Simulation summary

MgCu2Ga [P4/mmm, no. 123] by vdW-DF-cx (remark: without LO-TO splitting) -> highest zone-center phonon frequency 300 cm-1
In4SSeTe4 [Pm, no. 6], lattice parameters set to Sb4SSeTe4 values by HSE06+D3(BJ) -> theoretical band gap 0.35 eV
LiTl2AlF6 [Fm-3m, no. 225] by DD-RSH-CAM+SOC -> theoretical band gap 6.94 eV
FeCu2Al4 [I4/mmm, no. 139] by hybrid DFT (HSE06) -> formation energy -0.06 eV/atom